Simulation summary

[r2SCAN meta-GGA] Zr4Mo3C2N2 (001) in I4/mmm: surface energy γ = 1.3 J/m2
[r2SCAN meta-GGA] K3AgSn2O6 in P21: V/N = 17 Å3/atom